- perovskite rubidium copper trifluoride (I4/mcm): WC calculated energy band gap 0.00 eV
- Zr₂Ti₃Ge₄(1 0 0) surface (P2₁/c), 13.0 Å slab: HISS calculated energy band gap 0.00 eV
- HgGeSe(11-20) surface (P3m1), 3.9 Å slab: hybrid DFT (HSE06) calculated energy band gap 1.54 eV
- SrCaAuP (Cm): DFT (r2SCAN) calculated energy band gap 0.51 eV
- ordered In₀.₅Ga₀.₅Se (P-1): hybrid DFT (HSE06) calculated energy band gap 0.50 eV
- Fe₅Al₄Si (P4/mmm): HISS calculated energy band gap 0.00 eV
- TaNbAu (Ima2): DFT (r2SCAN) calculated energy band gap 0.00 eV
- ordered Cd₀.₄Hg₀.₄Zn₀.₂S(1 0 0) surface (I-4m2), 6.1 Å slab: DFT-LDA calculated energy band gap 1.57 eV
- Mg₃Pd₂In(1 1 0) surface (P4/mmm), 6.6 Å slab: hybrid DFT (HSE06) calculated energy band gap 0.00 eV
- YGaSe₂ (R-3m): WC calculated energy band gap 0.55 eV
- CoPt₅ (Cmmm): HSE03 calculated energy band gap 0.00 eV
- MoWVReS₈ (Cm): HSE06+D3(BJ) calculated energy band gap 1.00 eV
- ordered GeMgSe₀.₅STe₀.₅ (Cm): hybrid DFT (HSE06) calculated energy band gap 1.15 eV
- metallic rhodium (Rh), (0 0 1) slab, 9.4 Å slab: DFT (PBEsol) calculated energy band gap 0.00 eV [experiment: bulk Rh (Fm-3m): band gap 0 eV (a metal, no gap)]
- CuPtSb (F-43m): r²SCAN+SOC calculated energy band gap 0.00 eV
- Mg5VRh6 (Cmmm): DFT (r2SCAN) calculated energy band gap 0.00 eV
- SrIrZn₂(11-20) surface (R-3m), 8.6 Å slab: DFT (r2SCAN) calculated energy band gap 0.00 eV
- BaAg₃Sb₂(1 0 0) surface (C2/m), 7.9 Å slab: DFT (PBEsol) calculated energy band gap 0.00 eV
- Pt₅PdGe₂Si (Amm2): DFT-LDA calculated energy band gap 0.00 eV
- TiTaO₄(0 0 1) surface (P2₁/c), 10.1 Å slab: hybrid DFT (HSE06) calculated energy band gap 1.96 eV
- Rb₂TeAt₆(1 0 1) surface (I4/m), 20.2 Å slab: DFT (r2SCAN) calculated energy band gap 1.38 eV
- PdSnS₄ (P2/m): HSE06+D3 calculated energy band gap 1.16 eV
- TiTa₂Si₆ (C222): r²SCAN+rVV10 calculated energy band gap 0.00 eV
- Ag2GeTe3 (Cmc21): DFT (PBEsol) (remark: doubtful: the gap is so narrow that the bands may be crossed or inverted) calculated energy band gap 0.09 eV [experiment: Ag2GeTe3 (phase not stated): band gap 0.25 eV (thermal gap, transport)]